| compound | symmetry | functional | result |
|---|---|---|---|
| BiIn₂Te₄ | P4/nnc | r²SCAN+rVV10 | average volume of bismuth atoms by Bader partitioning 33.4 Å³; average volume of indium atoms by Bader partitioning 22.1 Å³; average volume of tellurium atoms by Bader partitioning 42.9 Å³ |
| VP2O7 | P21 | r²SCAN+U | average volume of vanadium atoms by Bader partitioning 6.8 Å³; average volume of phosphorus atoms by Bader partitioning 2.8 Å³; average volume of oxygen atoms by Bader partitioning 15.6 Å³ |
| LaMg3Ga2 | C2/m | r2SCAN meta-GGA | average volume of lanthanum atoms by Bader partitioning 26.1 Å³; average volume of magnesium atoms by Bader partitioning 9.1 Å³; average volume of gallium atoms by Bader partitioning 42.1 Å³ |
| Li2PbPaCl8 | P-1 | r²SCAN+rVV10 | average volume of lithium atoms by Bader partitioning 3.7 Å³; average volume of lead atoms by Bader partitioning 24.5 Å³; average volume of protactinium atoms by Bader partitioning 19.6 Å³; average volume of chlorine atoms by Bader partitioning 34.4 Å³ |
| NH₄AlI₄ | I4₁/a | r²SCAN+rVV10 | average volume of nitrogen atoms by Bader partitioning 16.6 Å³; average volume of hydrogen atoms by Bader partitioning 3.4 Å³; average volume of aluminum atoms by Bader partitioning 6.7 Å³; average volume of iodine atoms by Bader partitioning 53.9 Å³ |
| 1T-Li₂NiO₂ | - | r²SCAN+U | average volume of lithium atoms by Bader partitioning 2.7 Å³; average volume of nickel atoms by Bader partitioning 9.1 Å³; average volume of oxygen atoms by Bader partitioning 13.6 Å³ |
| CoRh₃Ir₁₂ | P4/mmm | r2SCAN meta-GGA | average volume of cobalt atoms by Bader partitioning 9.3 Å³; average volume of rhodium atoms by Bader partitioning 12.6 Å³; average volume of iridium atoms by Bader partitioning 14.7 Å³ |
| strontium monoaluminate | P2₁ | r2SCAN meta-GGA | average volume of strontium atoms by Bader partitioning 17.6 Å³; average volume of aluminum atoms by Bader partitioning 3.5 Å³; average volume of oxygen atoms by Bader partitioning 17.8 Å³ |
| AgBSe₂ | P-1 | r²SCAN+rVV10 | average volume of silver atoms by Bader partitioning 21.4 Å³; average volume of boron atoms by Bader partitioning 7.5 Å³; average volume of selenium atoms by Bader partitioning 32.3 Å³ |
| Mg₅Zn₄Al₄ | I4/m | r2SCAN meta-GGA | average volume of magnesium atoms by Bader partitioning 7.7 Å³; average volume of zinc atoms by Bader partitioning 32.5 Å³; average volume of aluminum atoms by Bader partitioning 16.6 Å³ |
| gamma-Ce₃Al | - | r2SCAN meta-GGA | average volume of cerium atoms by Bader partitioning 26.3 Å³; average volume of aluminum atoms by Bader partitioning 26.5 Å³ |
| Sc6Fe2In | Immm | r2SCAN meta-GGA | average volume of scandium atoms by Bader partitioning 15.3 Å³; average volume of iron atoms by Bader partitioning 28.2 Å³; average volume of indium atoms by Bader partitioning 40.9 Å³ |
| HfTiRhIr | F-43m | r2SCAN meta-GGA | average volume of hafnium atoms by Bader partitioning 12.3 Å³; average volume of titanium atoms by Bader partitioning 9.7 Å³; average volume of rhodium atoms by Bader partitioning 19.3 Å³; average volume of iridium atoms by Bader partitioning 23.2 Å³ |
| SrCoCl₄ | I4₁/a | r²SCAN+U+rVV10 | average volume of strontium atoms by Bader partitioning 18.2 Å³; average volume of cobalt atoms by Bader partitioning 12.2 Å³; average volume of chlorine atoms by Bader partitioning 29.8 Å³ |
| RbNa₅Be₈O₁₁ | P-1 | r2SCAN meta-GGA | average volume of rubidium atoms by Bader partitioning 23.1 Å³; average volume of sodium atoms by Bader partitioning 8.7 Å³; average volume of beryllium atoms by Bader partitioning 1.5 Å³; average volume of oxygen atoms by Bader partitioning 17.3 Å³ |
| La₄Au₅Zn₃ | Pm | r2SCAN meta-GGA | average volume of lanthanum atoms by Bader partitioning 22.2 Å³; average volume of gold atoms by Bader partitioning 27.2 Å³; average volume of zinc atoms by Bader partitioning 17.9 Å³ |
| Cu₂HgI₂Cl₂ | P2 | r²SCAN+rVV10 | average volume of copper atoms by Bader partitioning 15.2 Å³; average volume of mercury atoms by Bader partitioning 26.6 Å³; average volume of iodine atoms by Bader partitioning 39.5 Å³; average volume of chlorine atoms by Bader partitioning 28.1 Å³ |
| MnFePt₁₄ | Amm2 | r2SCAN meta-GGA | average volume of manganese atoms by Bader partitioning 9.7 Å³; average volume of iron atoms by Bader partitioning 9.9 Å³; average volume of platinum atoms by Bader partitioning 15.9 Å³ |
| Yb(H₂PO₂)₃ | C2/m | r²SCAN+rVV10 | average volume of ytterbium atoms by Bader partitioning 12.2 Å³; average volume of hydrogen atoms by Bader partitioning 9.8 Å³; average volume of phosphorus atoms by Bader partitioning 4.9 Å³; average volume of oxygen atoms by Bader partitioning 18.0 Å³ |
| SrRu₂Ga₂B | P4/mmm | r2SCAN meta-GGA | average volume of strontium atoms by Bader partitioning 17.8 Å³; average volume of ruthenium atoms by Bader partitioning 18.4 Å³; average volume of gallium atoms by Bader partitioning 18.1 Å³; average volume of boron atoms by Bader partitioning 9.5 Å³ |
| HfFeSn | P-62m | r2SCAN meta-GGA | average volume of hafnium atoms by Bader partitioning 15.1 Å³; average volume of iron atoms by Bader partitioning 16.6 Å³; average volume of tin atoms by Bader partitioning 21.4 Å³ |
| Sr₅Al₅Sb | P-6m2 | r2SCAN meta-GGA | average volume of strontium atoms by Bader partitioning 22.3 Å³; average volume of aluminum atoms by Bader partitioning 28.8 Å³; average volume of antimony atoms by Bader partitioning 61.5 Å³ |
| CaMgAgGa | F-43m | r2SCAN meta-GGA | average volume of calcium atoms by Bader partitioning 13.5 Å³; average volume of magnesium atoms by Bader partitioning 7.7 Å³; average volume of silver atoms by Bader partitioning 30.9 Å³; average volume of gallium atoms by Bader partitioning 32.6 Å³ |
| SrLa₄In₅ | P4/mmm | r2SCAN meta-GGA | average volume of strontium atoms by Bader partitioning 21.6 Å³; average volume of lanthanum atoms by Bader partitioning 26.5 Å³; average volume of indium atoms by Bader partitioning 37.4 Å³ |
| antimonous sulfate | P2₁/c | r2SCAN meta-GGA | average volume of antimony atoms by Bader partitioning 17.1 Å³; average volume of sulfur atoms by Bader partitioning 3.5 Å³; average volume of oxygen atoms by Bader partitioning 15.1 Å³ |
| La₂Pd₆Ge₃ | P-62m | r2SCAN meta-GGA | average volume of lanthanum atoms by Bader partitioning 21.1 Å³; average volume of palladium atoms by Bader partitioning 19.9 Å³; average volume of germanium atoms by Bader partitioning 17.1 Å³ |
| TiV₅Ga₂ | P-4m2 | r2SCAN meta-GGA | average volume of titanium atoms by Bader partitioning 11.2 Å³; average volume of vanadium atoms by Bader partitioning 13.3 Å³; average volume of gallium atoms by Bader partitioning 18.9 Å³ |
| SnSeS | C2/m | r²SCAN+rVV10 | average volume of tin atoms by Bader partitioning 15.5 Å³; average volume of selenium atoms by Bader partitioning 31.4 Å³; average volume of sulfur atoms by Bader partitioning 28.4 Å³ |
| Sr₂PtGa | P2₁/m | r2SCAN meta-GGA | average volume of strontium atoms by Bader partitioning 22.2 Å³; average volume of platinum atoms by Bader partitioning 39.4 Å³; average volume of gallium atoms by Bader partitioning 32.2 Å³ |
| AgCuIn₂Se₄ | I-42m | r²SCAN+rVV10 | average volume of silver atoms by Bader partitioning 23.4 Å³; average volume of copper atoms by Bader partitioning 15.4 Å³; average volume of indium atoms by Bader partitioning 21.3 Å³; average volume of selenium atoms by Bader partitioning 31.2 Å³ |
| C10H6CuN4NiS4 | P42/mmc | r²SCAN+rVV10 | average volume of copper atoms by Bader partitioning 10.9 Å³; average volume of nickel atoms by Bader partitioning 15.9 Å³; average volume of carbon atoms by Bader partitioning 10.5 Å³; average volume of nitrogen atoms by Bader partitioning 12.0 Å³; average volume of hydrogen atoms by Bader partitioning 6.1 Å³; average volume of sulfur atoms by Bader partitioning 27.0 Å³ |
| C₁₀H₈Br₂HgN₂S₂ | C2/c | r²SCAN+rVV10 | average volume of nitrogen atoms by Bader partitioning 14.2 Å³; average volume of hydrogen atoms by Bader partitioning 6.6 Å³; average volume of mercury atoms by Bader partitioning 23.0 Å³; average volume of carbon atoms by Bader partitioning 10.2 Å³; average volume of sulfur atoms by Bader partitioning 23.8 Å³; average volume of bromine atoms by Bader partitioning 41.0 Å³ |